AlCrF6 [Fm-3m] was studied in r²SCAN+U shifted to the HSE06 gap, where its static index of refraction (electronic only) equals 1.42, its high-frequency relative permittivity equals 2.03, its refractive index n (λ = 589 nm) equals 1.43, its νd equals 79, its energy at which direct absorption first reaches 1 per micrometre equals 6.88 eV and its calculated onset–gap separation (E_onset − E_gap) equals 1.46 eV.
Within r²SCAN shifted to the HSE06 gap, KSr2OsO5 [Immm] is found to have a static index of refraction (electronic only) of 2.15, a high-frequency relative permittivity of 4.64, a refractive index n (λ = 589 nm) of 2.37, a long-wavelength birefringence of 0.359, a 589 nm birefringence of 0.677 and an energy at which direct absorption first reaches 1 per micrometre of 2.67 eV.
C16H10CdCl2N10S2 [P-1] was studied in r²SCAN+rVV10 shifted to the HSE06 gap, where its static index of refraction (electronic only) equals 1.82, its high-frequency relative permittivity equals 3.33, its refractive index n (λ = 589 nm) equals 1.87, its long-wavelength birefringence equals 0.459, its 589 nm birefringence equals 0.502 and its νd equals 23.
Within r²SCAN+rVV10 shifted to the HSE06 gap, MgHg3Te4 [I-42m] is found to have a static index of refraction (electronic only) of 3.10, a high-frequency relative permittivity of 9.58, a refractive index n (λ = 589 nm) of 3.55, a long-wavelength birefringence of 0.014, a 589 nm birefringence of 0.040 and an energy at which direct absorption first reaches 1 per micrometre of 0.84 eV.
K2VCl6 [Immm] was studied in r²SCAN+U+rVV10 shifted to the HSE06 gap, where its static index of refraction (electronic only) equals 1.92, its high-frequency relative permittivity equals 3.70, its refractive index n (λ = 589 nm) equals 2.05, its long-wavelength birefringence equals 0.068, its 589 nm birefringence equals 0.097 and its energy at which direct absorption first reaches 1 per micrometre equals 2.67 eV.
Within r²SCAN shifted to the HSE06 gap, Sr2PtSnO6 [P21/c] is found to have a static index of refraction (electronic only) of 2.28, a high-frequency relative permittivity of 5.19, a refractive index n (λ = 589 nm) of 2.44, a long-wavelength birefringence of 0.023, a 589 nm birefringence of 0.028 and an energy at which direct absorption first reaches 1 per micrometre of 2.76 eV.
BiMgIO6 [P312] was studied in r²SCAN shifted to the HSE06 gap, where its static index of refraction (electronic only) equals 2.09, its high-frequency relative permittivity equals 4.37, its refractive index n (λ = 589 nm) equals 2.17, its long-wavelength birefringence equals 0.015, its 589 nm birefringence equals 0.019 and its νd equals 16.
Na2H2P2O7 [Fddd] was studied in r²SCAN shifted to the HSE06 gap, where its static index of refraction (electronic only) equals 1.53, its high-frequency relative permittivity equals 2.34, its refractive index n (λ = 589 nm) equals 1.54, its long-wavelength birefringence equals 0.027, its 589 nm birefringence equals 0.028 and its νd equals 85. When Na2H2P2O7 (monoclinic) is measured, the refractive index is 1.51 (single listed value).
CsK5F6 [C2/m] was studied in r²SCAN shifted to the HSE06 gap, where its static index of refraction (electronic only) equals 1.42, its high-frequency relative permittivity equals 2.03, its refractive index n (λ = 589 nm) equals 1.43, its long-wavelength birefringence equals 0.001, its 589 nm birefringence equals 0.001 and its νd equals 91.
Cd2PbSb2 [P-3m1] was studied in r²SCAN+rVV10 shifted to the HSE06 gap, where its static index of refraction (electronic only) equals 5.82, its high-frequency relative permittivity equals 33.9, its refractive index n (λ = 589 nm) equals 5.76, its long-wavelength birefringence equals 0.821, its 589 nm birefringence equals 2.240 and its energy at which direct absorption first reaches 1 per micrometre equals 0.81 eV.
CaSb2Te4 [R-3m] was studied in r²SCAN+rVV10 shifted to the HSE06 gap, where its static index of refraction (electronic only) equals 4.20, its high-frequency relative permittivity equals 17.6, its refractive index n (λ = 589 nm) equals 4.97, its long-wavelength birefringence equals 0.345, its 589 nm birefringence equals 0.333 and its energy at which direct absorption first reaches 1 per micrometre equals 1.08 eV.
C14H14Cl2CoN4 [P21] was studied in r²SCAN+rVV10 shifted to the HSE06 gap, where its static index of refraction (electronic only) equals 1.69, its high-frequency relative permittivity equals 2.87, its refractive index n (λ = 589 nm) equals 1.72, its long-wavelength birefringence equals 0.124, its 589 nm birefringence equals 0.132 and its νd equals 42.
Within r²SCAN shifted to the HSE06 gap, SrZnS2 [Pnma] is found to have a static index of refraction (electronic only) of 2.17, a high-frequency relative permittivity of 4.72, a refractive index n (λ = 589 nm) of 2.25, a long-wavelength birefringence of 0.023, a 589 nm birefringence of 0.028 and a νd of 20.
Within r²SCAN+rVV10 shifted to the HSE06 gap, Rb4OBr2 [I4/mmm] is found to have a static index of refraction (electronic only) of 1.62, a high-frequency relative permittivity of 2.63, a refractive index n (λ = 589 nm) of 1.66, a long-wavelength birefringence of 0.033, a 589 nm birefringence of 0.088 and an energy at which direct absorption first reaches 1 per micrometre of 2.34 eV.
K3H2At3 [P-1] was studied in r²SCAN shifted to the HSE06 gap with spin–orbit coupling, where its static index of refraction (electronic only) equals 1.79, its high-frequency relative permittivity equals 3.20, its refractive index n (λ = 589 nm) equals 1.86, its long-wavelength birefringence equals 0.036, its 589 nm birefringence equals 0.040 and its νd equals 15.
Within r²SCAN shifted to the HSE06 gap, SrMnS2 [P21/c] is found to have a static index of refraction (electronic only) of 2.27, a high-frequency relative permittivity of 5.14, a refractive index n (λ = 589 nm) of 2.39, a long-wavelength birefringence of 0.055, a 589 nm birefringence of 0.060 and a νd of 14.